At the PBEsol level, RhRu5 (Cmmm, no. 65) shows a density of states within about 0.2 eV of the Fermi level of 1.022 states/eV per atom, a shear modulus (Hill average) of 212.2 GPa, a Young's modulus (Hill average) of 525.6 GPa, a Poisson's ratio (Hill average) of 0.238, a longitudinal speed of sound in a polycrystal of 7.009 km/s and a transverse speed of sound in a polycrystal of 4.108 km/s.
According to BEEF-vdW, PbMg5S4Se2 (P3m1, no. 156) has a volume of 26 Å³ per atom.
At the PET-OMAD-S (machine-learned potential) level, YGaN2 (P3m1, no. 156) shows a bulk modulus of 130 GPa.
According to PBEsol, MnPtNi2N (P4/mmm) (spins parallel) has a density of states within about 0.4 eV of the Fermi level of 0.991 states/eV per atom, a spin polarisation near the Fermi level of 1.16 % and a largest spin moment on one atom of 2.960 μB.
At the LDA level, MnFePdNi9 (P4mm, no. 99) (remark: doubtful: it includes the strain energy of another functional's geometry) shows an energy of formation of 0.0 eV per atom.
At the M11 level, Mg2Zn4Se5Te (Cm, no. 8) shows a calculated smallest direct gap of 7.101 eV.
At the HSEsol level, Ba2SrZr2SnO9 (P-3m1, no. 164) shows a calculated band gap of 5.4 eV.
At the PBEsol level, GaNbO4 (P1, no. 1) (ordered P1 structure with 62% unlike-atom pairs) (remark: doubtful: it relaxed to a cell whose proportions differ from the given one's by over 8%) shows an energy relative to the C2/m order of 70.62 meV/atom.
According to PBEsol, YScRh2Te2 (P-4m2) has a lowest optical phonon at the zone centre (negative if imaginary) of 104.3 cm⁻¹.
At the PBEsol level, YCuSnS3 (P21/m) (+1.5% biaxial strain in the (001) plane) shows an energy relative to the unstrained cell of 2.328 meV/atom and a mean in-plane stress, positive in tension of 1.175 GPa.
At the PBEsol level, ZrTaNb (P3m1, no. 156) (under biaxial strain of -1.2% in the (0001) plane) shows a volume of 19 Å³ per atom.
At the rev-vdW-DF2 level, AuSn4InSb4 (P2, no. 3) (-1.5% uniaxial deformation along [001], cell otherwise fixed) (remark: doubtful) shows a density of states within about 0.2 eV of the Fermi level of 0.481 states/eV per atom.
At the r2SCAN level, Mg2PbZnSe4 (Pm) shows an onset of strong absorption (10 per μm) of 2.527 eV, a reflectance at 589 nm of 25.80 %, a refractive index at 589 nm of 3.062, an extinction coefficient at 589 nm of 0.084, a refractive index at 193 nm of 1.922 and an extinction coefficient at 193 nm of 1.703.
At the HSEsol level, Hf5Fe4Cu (P4/mmm) shows a density of states within about 0.2 eV of the Fermi level of 0.262 states/eV per atom.
According to MACE-MPA-0 (machine-learned potential), Ta4Ga3Al (Pmm2, no. 25) (+1.5% uniaxial deformation along [001], cell otherwise fixed) has an energy relative to the unstrained cell of 3.380 meV/atom and a uniaxial stress, positive in tension of 4.294 GPa.
According to rev-vdW-DF2, In5GaSe6 (Cm, no. 8) (under biaxial strain of +1% in the (001) plane) has an energy relative to the unstrained cell of 1.277 meV/atom and a mean in-plane stress, positive in tension of 0.722 GPa.